one Cl atom filling a monovacancy 5.4 Å beneath the Cu(100) surface; rev-vdW-DF2 (remark: this method missed its lab check on pure metals); incorporation energy of Cl in place of Cu (Cl supplied by gaseous HCl minus ½ H2, displaced atom going to crystalline Cu) 2.09 eV
freestanding (111)-oriented ZrO2 thin film 8 cation layers thick, cut from the ferroelectric orthorhombic Pca2_1 phase, polarization along c, fluorine substituted for oxygen 2:1 on both surfaces, 4 O replaced per surface per 46 Å² cell; r²SCAN+rVV10 (remark: not checked against measurements); mean metal–ligand bond distance ⟨d⟩ in metal layer 1 numbered from the positive polar face 2.113 angstrom; mean metal–ligand bond distance ⟨d⟩ in metal layer 2 numbered from the positive polar face 2.144 angstrom; mean metal–ligand bond distance ⟨d⟩ in metal layer 3 numbered from the positive polar face 2.140 angstrom; mean metal–ligand bond distance ⟨d⟩ in metal layer 4 numbered from the positive polar face 2.139 angstrom; mean metal–ligand bond distance ⟨d⟩ in metal layer 5 numbered from the positive polar face 2.137 angstrom; mean metal–ligand bond distance ⟨d⟩ in metal layer 6 numbered from the positive polar face 2.131 angstrom
(010)-oriented freestanding β-Ga2O3 (C2/m) film 9 cation layers thick, indexing cell: 12.2 × 3.0 × 5.8 Å, adsorbates: none; r²SCAN+rVV10 (remark: not checked against measurements); mean interplanar spacing of cation planes 1 and 2 over both film surfaces, indexed from each surface inwards 1.523 angstrom; mean interplanar spacing of cation planes 2 and 3 over both film surfaces, indexed from each surface inwards 1.515 angstrom; mean interplanar spacing of cation planes 3 and 4 over both film surfaces, indexed from each surface inwards 1.529 angstrom; mean interplanar spacing of cation planes 4 and 5 over both film surfaces, indexed from each surface inwards 1.519 angstrom
α-quartz SiO2, C_i, charge +1, spin 1/2, about C1 symmetry, nucleus: O with 1 C at 1.17 Å, part of the defect and with the most spin; hybrid DFT (HSE06) (remark: a lower, rearranged state exists); p-projected spin magnetization within the atom's PAW sphere 0.387 electrons
clean α-Al2O3(0001) surface, surface Al atom (bonded to 3 O, and to O of the adsorbate; 0.4 Å above the adsorbate-free surface's top heavy atom) beside reacted hexafluoroacetylacetone (enol) (split into C5HF6O2 (on Al) and H (on O)), coverage = 0.73/nm2; HSE06 ΔSCF on r²SCAN+rVV10 geometries (remark: its lab check passed, but had no case like this; other products may be lower); Al 2p3/2 BE shift from the substrate signal 0.81 eV
polar orthorhombic (Pca21) ZrO2 with Sr on 3.12% of the cation sites and Mo on 3.12% of the cation sites, stress-free, one quasi-random Zr30SrMoO64 cell; r²SCAN+rVV10; mean Born effective charge on Sr atoms 2.66 e; mean Born effective charge on Zr atoms 5.39 e; mean Born effective charge on Mo atoms 6.43 e; mean Born effective charge on O atoms -2.67 e
Ga in place of one Si atom 0.6 Å below the Co/Si-terminated CoSi(100) surface; r²SCAN+rVV10 on rescaled rev-vdW-DF2 geometries (remark: the same calculation in rev-vdW-DF2 missed its lab check on pure metals; the slab may have a lower magnetic state); energy change on moving the impurity to this site from an equivalent site 4.4 Å below the surface -0.23 eV
layered hexagonal GaN alloyed with Sc (41.7% of the cation sublattice), flat layers imposed, ε_xx = ε_yy = +2% referred to the wurtzite phase's (0001) plane, one SQS realization, Ga28Sc20N48; DFT-PBEsol (remark: not checked against measurements); total energy relative to the wurtzite-structure film 142.0 meV per formula unit
orthorhombic antipolar polymorph of Hf0.5Zr0.5O2 with Pbca symmetry, zero pressure, one Hf16Zr16O64 SQS; r²SCAN+rVV10; average volume per cation 33.26 Å³
α-Co, Rh_Co; RPBE; local magnetic moment on the solute atom 0.6 Bohr magnetons; defect-induced magnetic moment change ΔM -0.7 Bohr magnetons
gaseous Ti(MeCp)Me3; PBE0-D3(BJ); smallest Ti-C interatomic distance, central atom to ligand 2.085 angstrom; longest Ti-C bond length, centre to ligand 2.385 angstrom; intrinsic atomic orbital charge on the central Ti 1.38 e; net Bader charge on the Ti center 1.92 e
cubic Au (Fm-3m), stretched along [100], otherwise unconstrained; DFT-PBEsol (remark: not checked against measurements; in r2SCAN an instability sets in before the peak); engineering strain corresponding to the ideal tensile strength 32.5 %
aqueous-phase reaction of HF with SiH2(OH)-SiH3 (Si cluster model) that breaks the Si-Si bond, microsolvated by 3 extra waters, 1 mol/L etchant, associative route; r²SCAN-D4/SMD//B3LYP-D4 (remark: this method missed its lab check); Gibbs free energy barrier at 25 °C (largest rise from the reactants or any preceding minimum) 77.9 kJ/mol; log10 of the reaction rate per bond in 1/s from the Eyring equation at 25 °C with 1 M etchant -0.8
the reaction NH3* → NH2* + H* on Si-terminated hexagonal MoSi2(10-11); rev-vdW-DF2 (remark: this method missed its lab check); intrinsic activation energy of the surface step, from the adsorbed reactant 0.89 eV; transition-state level on the energy profile, with the gas-phase reactant as zero -0.06 eV
a-Si3N4 surface bearing 4.3 NH2 groups and 4.3 NH groups per nm², reaction N-H* + Ru(tmm)(CO)3 → N-Ru(CO)3(tmm·H)* (Ru(tmm)(CO)3 = tricarbonyl(trimethylenemethane)ruthenium) at a full inhibitor layer of butylamine (bound by BuNH2 → C4H11N*; 1.7 per nm²), 10 Pa gas pressure, 1.16 nm² cell; transition-state theory on optB88-vdW//r²SCAN+rVV10 (remark: not checked against measurements; a higher saddle may lie on the way; an unconfirmed saddle; its edge-sharing tetrahedra may be unusually reactive; one patch of a glass that a learned potential made; the slab has a lower form; with estimated vibrations); E_a(from adsorbed state, 250 °C) in the Arrhenius rate law 1.21 eV; log k (base 10, k in s⁻¹) for the surface reaction from the adsorbed state at 250 °C 0.6; log10 of the site-normalized forward reaction rate in s⁻¹ at 250 °C, treating the reaction as irreversible -4.4
fourth transition state in the aqueous cleavage of the Zr-O bond of ZrF3-OZr(OH)3 (a cluster model of ZrO2) by H3PO4, 3 further explicit waters, etchant at 1 mol/L, a path on which the metal first binds the new group; at this point: Zr-O breaks; ωB97M-V/SMD//B3LYP-D4; Wiberg bond order (WBO) of the zirconium–oxygen bond to the leaving group 0.04; IAO charge on the central Zr atom 1.96 e; leaving O atom charge (IAO) -0.81 e
aqueous acid attack by H3O⁺ on cluster-modeled GeO2 (GeCl2(OH)-OGeH3) with hydrolytic Ge-O bond rupture, microsolvated by 3 extra waters, 1 mol/L etchant, associative route; PBE0-D3(BJ)/SMD//B3LYP-D4 (remark: this method missed its lab check; the change with temperature is unreliable); log10 of the reaction rate per bond in 1/s from the Eyring equation at 80 °C with 1 M etchant 2.5; log10 of the reaction rate per bond in 1/s from the Eyring equation at 160 °C with 1 M etchant 2.4
wurtzite AlN carrying Mg on the cation sublattice at 4.17% site occupancy and O on the anion sublattice at 4.17% site occupancy, zero stress, one Al46Mg2N46O2 special quasirandom structure (SQS), single-domain; DFT (LDA) (remark: not checked against measurements); piezoelectric modulus e33 1.69 C m⁻²; piezoelectric modulus e31 -0.67 C m⁻²; piezoelectric modulus e15 -0.37 C m⁻²; e31,eff of a substrate-clamped thin film -1.22 C m⁻²
rhombohedral InMo6S8 (R-3), r2SCAN-optimized geometry; r²SCAN+SOC + Boltzmann transport with a constant mean free path (remark: not checked against measurements); three-axis-averaged transverse orbital Δρ/ρ(0) at Bℓ = 100 T nm (ℓ the mean free path) 1.2 %; three-axis-averaged transverse orbital Δρ/ρ(0) at Bℓ = 1000 T nm (ℓ the mean free path) 44 %; relative resistivity change from orbital motion in a longitudinal magnetic field, averaged over three axes at Bℓ = 100 T nm 0.71 %; relative resistivity change from orbital motion in a longitudinal magnetic field, averaged over three axes at Bℓ = 1000 T nm 17 %
hydrogenated amorphous silicon, with 10% H (modelled as H12Si108), reaction Si-Si + H2O → Si-OH + H-Si of one molecule with one Si-Si bond, at one 2.37 Å bond picked as typical, with the attacked Si bonded to 4 Si, and the leaving Si to 4 Si at angles of 90°, 96° and 116° to the bond; r²SCAN on r²SCAN+rVV10 geometries (remark: the same calculation in r2SCAN+rVV10 missed its lab check on reaction energies; a learned potential made the glass; some cells of the glass have a lower form); net reaction energy E_rxn (reference: molecule in vacuum and empty glass matrix, negative values favorable) 0.32 eV
amorphous indium zinc oxide (5:1 In:Zn) with one O replaced by F, In–O bond distances of 2.04, 2.11 and 2.15 Å at this oxygen site before the defect is introduced; HISS (remark: a learned potential made the glass; not checked against measurements; one site in one model); reaction energy ΔE for V_O (charge 0) + ½F2 → filled site (charge +1) with E_F at the conduction band minimum (negative if favourable) -4.78 eV; reaction energy ΔE for V_O (charge +2) + ½F2 → filled site (charge +1) with E_F at the conduction band minimum (negative if favourable) -5.02 eV
monoclinic HfO2 (P21/c), interstitial F, net spin 1 μB at charge 0 and 0 μB at charge -1, in a metastable form at charge 0; HISS (remark: the host also self-traps holes; such values missed their lab check); classical (Franck-Condon) emission energy for radiative hole capture at charge -1 0.14 eV; vertical optical ionization energy, hole to the valence band, initial charge state 0 3.53 eV
clean Ru(0001), W atom (bonded to 6 F, and to Ru of the surface) of intact adsorbed WF6, coverage = 0.99/nm2; RPBE ΔSCF on r²SCAN+rVV10 geometries (remark: its lab check passed, but had no case like this; its calibration, in a metal, may not carry over; less sure for a transition metal in a compound); BE(W 4f7/2) relative to the Fermi edge with single-line experimental calibration 33.90 eV
reaction Ta(NH2)* → Ta* + NH2* on N-terminated ε-TaN(10-11); RPBE//rev-vdW-DF2; intrinsic activation energy of the surface step, from the adsorbed reactant 1.01 eV
amorphous indium zinc oxide (1:1 In:Zn) with one O replaced by F; HSE06 (relaxed in HSE06) (remark: a learned potential made the glass; not checked against measurements; some sites trap no further electrons; some of its traps are shallow in r2SCAN, and may ionise in a larger cell); standard deviation of the ε(+1/-1) transition level across defect sites 0.58 eV
gaseous Sn(OAc)2⁻, doublet, rearranged, anion of: bis(acetato)tin; ωB97X-D3(BJ); smallest Sn–O separation 2.181 angstrom
polar orthorhombic ZrO2 whose cation sites are 6.25% Y and 3.12% Ge, with 1.56% of the O sites vacant to compensate, stress-free, one Zr29Y2GeO63 SQS, homogeneous ferroelectric reversal along the tetragonal-mediated path; DFT (r2SCAN) (remark: not checked against measurements); activation barrier for ferroelectric switching 31.8 meV per formula unit; ΔE between final and initial polarization states, E_final − E_initial, with dopants kept on their original sites 26.4 meV per formula unit; P_sp (half the switching charge along c) 42.2 μC/cm²
indium gallium oxide (amorphous, 3 In per 1 Ga), O atom (neighbours Ga at 1.91 Å (which has 5 O), Ga at 1.93 Å (5 O), In at 2.13 Å (5 O); 3.03 Å from the defect) at an O vacancy (charge 0; the missing O was bonded to 1 In and 2 Ga; nearest metals Ga at 2.0 Å, In at 2.0 Å, Ga at 2.7 Å, Ga at 3.2 Å and In at 3.5 Å); DFT (r2SCAN) (remark: such values missed their lab check; a learned potential made the glass); ¹⁷O quadrupole coupling C_Q (eQV_zz/h) 3.58 MHz; η_Q 0.63
vapor-phase conversion of Rh(CH2CHCH2)(CO)2 into RhH(CH2CHCH2)Cl(CO)2 via HCl oxidative addition; ωB97M-V//ωB97X-D3(BJ); Eckart tunneling correction factor for the highest transition state at 100 °C 1.4; Eckart tunneling correction factor for the highest transition state at 200 °C 1.2; Eckart tunneling correction factor for the highest transition state at 300 °C 1.1; Eckart tunneling correction factor for the highest transition state at 400 °C 1.1
4H-SiC (P6_3mc), Mn_Si, 4H polytype, charge -2, spin 5/2, on the hexagonal site of Si, about C3v symmetry, nucleus: C with 4 Si at 1.86 to 1.90 Å, 4.78 Å from the atom with the most spin, mean of 9 alike; r²SCAN on HSE06 geometries; Voronoi spin population of the atom 0.011 electrons
appearance of Cl⁺ from gaseous SnCl(OH) under electron impact (co-products: Sn(OH) + 2 e⁻); CCSD(T)//ωB97X-D3(BJ) (remark: not checked against measurements); thermochemical threshold E_th(0 K) 17.03 eV
indium zinc oxide (amorphous, 1 In per 3 Zn), Zn atom (bonded to 4 O at 1.94 to 2.02 Å), defect-free, melt-quenched sample 2; DFT (r2SCAN) (remark: such values missed their lab check; a learned potential made the glass); C_Q (e²qQ/h) of ⁶⁷Zn 13.8 MHz; η_Q 0.81